Computed values

formula; space group; case; theory; remark; result
Zr2SnSe6; P-31m; -; PET-OMat-S+D3(BJ) (machine-learned potential); without LO-TO splitting; highest phonon wavenumber at q = 0 (without LO–TO splitting) 247 1/cm
AgTeO3; P2_1/m; -; EV93; doubtful; hole effective mass mh* harmonically averaged over directions 2.751 mₑ
TiInSn; Cmcm; -; PET-MAD-S 1.6 (machine-learned potential); -; incompressibility 81 GPa
BaAuAlF6; P312; at 1.5 GPa; HSE; -; calculated Eg 3.41 eV
YFe2C6; P-31m; -; GGA-PBEsol; -; lowest zone-centre optic mode frequency (negative when imaginary) -253.1 1/cm
SnC (tin carbide); R3m; -; WC; -; calculated Eg 0.97 eV
Y4Ir7Pb6; Im-3m; -; r²SCAN+SOC; -; density of electronic states g(E) within roughly 0.4 eV on either side of the Fermi level 0.397 states/eV per atom
C3H5N3O8; Cmc2_1; external pressure of 4 GPa; r²SCAN+D3(BJ); without LO-TO splitting; highest phonon wavenumber at q = 0 (without LO–TO splitting) 3239 1/cm
SrAlB2O6; R-3; -; r²SCAN; -; atomic volume 10.8 Å³ per atom
FeCo8; I4/mmm; -1.6% uniaxial strain along [100]; r²SCAN; -; "density of electronic states g(E) within roughly 0.2 eV on either side of the Fermi level 0.689 states/eV per atom; DOS spin polarization near EF -64.19 %; maximum site-projected spin moment 2.805 μ_B"
Ta5WMn4; P4/mmm; external pressure of 12 GPa; HISS; -; calculated Eg 0.00 eV
HfZr2SiC4; P3m1; external pressure of 5 GPa; SevenNet-l3i5 (machine-learned potential); -; atomic volume 14.6 Å³ per atom
TiNi4In3; I4/mmm; -; GGA-PBEsol; -; atomic volume 14.4 Å³ per atom
C30H20OS; P-1; -; LDA; doubtful; hole effective mass mh* harmonically averaged over directions 3.058 mₑ
Mg3GeO; Pm-3m; -; AM05; doubtful: it includes the strain energy of another functional's geometry; formation enthalpy -1.06 eV per atom
BaCdPt; P4/nmm; -; HSE; -; density of electronic states g(E) within roughly 0.2 eV on either side of the Fermi level 0.211 states/eV per atom